DFT results

Q: What does rev-vdW-DF2 with HSE06 band edges give for a Sc-for-Si substitution in beta-Si₃N₄ (chemical potentials referenced to the elemental phases) (remark: not converged with the cell's size; not checked against measurements)?
A: The defect formation energy at mid-gap is 0.12 eV and the thermodynamically stable charge state at E_F = E_VBM + E_g/2 is -1 e.

Task: estimate the HSE06 result for Al on Ga's site with added H near the interface of amorphous SiO2 on amorphous InGaZnO4 (6.4 Å into the amorphous InGaZnO4 from interface 1) (remark: one site in one model; shallow levels aren't counted).
Answer: stable defect charge from VBM to CBM of amorphous InGaZnO₄ 1 e

Task: estimate the RPBE//rev-vdW-DF2 result for the conversion of Ni(CH₃N(CH₃)CH₂CHN(CH₃)CH₃) to Ni plus CH₃N(CH₃)CH₂CHN(CH₃)CH₃ (all adsorbed) on a NiSi₂(111) slab terminated by Si atoms (remark: an earlier saddle may be higher).
Answer: activation barrier relative to the adsorbed reactant 0.62 eV

Q: What does PBEsol give for a surface Si vacancy on Si/Ti-terminated TiSi(010) (FeB structure) (bulk-truncated surface) (remark: not checked against measurements; this ideal face wouldn't be stable in equilibrium)?
A: The effective formation energy (stoichiometric bulk reference, 300 °C) is 1.37 eV.

Task: estimate the transition-state theory on RPBE//r2SCAN+rVV10 result for the reaction H* + H* → H2(g) (recombinative desorption) at neighbouring atoms of two dimers in one row (Ge-H and Ge-H) on otherwise clean Si(001)-2×1, with its top three layers of Ge (2.36 nm² supercell) (remark: r2SCAN+rVV10 missed its lab check on barriers; a state with two lone dangling bonds may have a lower, spin-polarized form).
Answer: log10 of k in 1/s for the activated step at a temperature of 400 °C 6.0, log10 of k in 1/s for the activated step at a temperature of 600 °C 7.8, log10 of k in 1/s for the activated step at a temperature of 800 °C 9.0 and log10 of k in 1/s for the activated step at a temperature of 1000 °C 9.8

Q: What does r2SCAN give for a Cu-for-Be substitution in wurtzite BeO (remark: this charge state isn't settled)?
A: The QTAIM charge of the Cu atom with the defect in the +2 charge state is 1.42 e.

Task: estimate the PBEsol result for tetragonal (P42/nmc) Hf₀.₅Zr₀.₅O₂ co-doped with 12.5 at.% Ga and 12.5 at.% Nb (cation basis) (zero pressure, one Hf₁₂Zr₁₂Ga₄Nb₄O₆₄ SQS) (remark: the same calculation in r2SCAN+rVV10 missed its lab check; the tetragonal cell is distorted, and is tetragonal only on average).
Answer: average clamped static dielectric constant 44.4, smallest principal component of the clamped static dielectric tensor 20.3, ε_2^S (static, ε_1^S ≤ ε_2^S ≤ ε_3^S, principal values) 54.8 and largest principal static dielectric constant at fixed strain 58.1

Q: What does r2SCAN-D4//ωB97X-D3(BJ) give for the gas-phase dissociation SbMe2(SMe) → SbMe(SMe) + CH3 (remark: not checked against measurements)?
A: The energy required to break the bond at T = 0 K is 2.16 eV.

Q: What does r2SCAN give for wz-Al₀.₆₇Sc₀.₃₃N:Zn,Si with 4.17% Zn and 4.17% Si as percentages of all cation sites (fully relaxed, single Al₂₈Sc₁₆Si₂Zn₂N₄₈ SQS, single domain) (remark: not checked against measurements)?
A: The piezoelectric stress constant e33 is 2.37 C m⁻², the piezoelectric stress constant e31 is -0.68 C m⁻², the piezoelectric stress constant e15 is -0.25 C m⁻² and the effective piezoelectric stress coefficient e31,f of a clamped film is -2.12 C m⁻².

Q: What does r2SCAN+rVV10 give for the reaction pyridine → C5H4N* + H* (by C-H scission, with the H going to the surface's N) on TiN(100) (clean surface) (surface cell area 1.16 nm²) (remark: its electronic state is in doubt)?
A: The QTAIM charge of the reacting Ti atom at the transition state is 1.85 e, the QTAIM charge of the reacting N atom at the transition state is -1.71 e, the QTAIM charge of the reacting C atom at the transition state is 0.14 e and the QTAIM charge of the reacting H atom at the transition state is 0.33 e.

Q: What does r2SCAN ΔSCF on HSE06 geometries give for a Si atom (bonded to 1 H at 1.48 Å, 1 O at 1.65 Å and 2 Si at 2.32 Å; 0.7 Å into the Si from the interface) in a stack of HfSiO₄/Si(001) stack (remark: atoms' shifts narrowly missed their lab check; one small model of the interface; the frozen core made Si's shifts 12% too large in test molecules)?
A: The silicon 2p binding energy minus its average over the interior of the Si layer is 0.88 eV.

Q: What does harmonic transition-state theory on r2SCAN+rVV10//rev-vdW-DF2 give for the reaction BN* → B* + N* on Rh(211) (remark: the same calculation in rev-vdW-DF2 missed its lab check on barriers; the slab's lower magnetic state isn't used)?
A: The decadic logarithm of the forward rate coefficient in s⁻¹ at 200 °C is -0.1, the decadic logarithm of the forward rate coefficient in s⁻¹ at 300 °C is 2.2, the decadic logarithm of the forward rate coefficient in s⁻¹ at 400 °C is 3.8 and the log10 of the reverse rate coefficient in s⁻¹ per surface site at 300 °C, for unit coverages of the reacting species is 1.1.

Q: What does PBE0-D3(BJ)//ωB97X-D3(BJ) give for the gas-phase DEA process e⁻ + Al(OH) → Al + OH⁻ (remark: not checked against measurements)?
A: The thermochemical threshold at 0 K is 3.82 eV.

Q: What does HSE06 give for interstitial O in amorphous In-Ga-Zn-O with an In:Ga:Zn atomic ratio of 2:1:2 (at a site where it rests at charge 0 as a peroxide ion, with O bonded to Zn at 1.99 Å, Zn at 2.05 Å, and O bonded to Ga at 2.10 Å, In at 2.24 Å, Zn at 2.25 Å) (remark: a learned potential made the glass; not checked against measurements, and a related check on crystals missed; one site in one model)?
A: The transition level (-2/0) above E_v is 1.54 eV.

Q: What does r2SCAN give for Ga₂O₃ [C2/m] (monoclinic β-gallia structure with a > c > b and β = 104°, tensile loading in the [101] direction, all other stresses zero)?
A: The transverse strain ε_⊥ orthogonal to [010] and the load under an applied tensile strain of 10.9% is -3.5 %, the transverse strain ε_⊥ orthogonal to [010] and the load under an applied tensile strain of 11.7% is -3.5 % and the transverse strain ε_⊥ orthogonal to [010] and the load under an applied tensile strain of 12.5% is -3.4 %.

Task: estimate the a collision-limit estimate on r2SCAN-D4//PBE0-D3(BJ) result for the gas-phase reaction NbCl5(SMe2) → NbCl5 + Me2S (remark: not checked against measurements).
Answer: log10 of an upper bound on the high-pressure rate constant in s⁻¹ at 200 °C 9.4, log10 of an upper bound on the high-pressure rate constant in s⁻¹ at 300 °C 10.9 and log10 of an upper bound on the high-pressure rate constant in s⁻¹ at 400 °C 11.9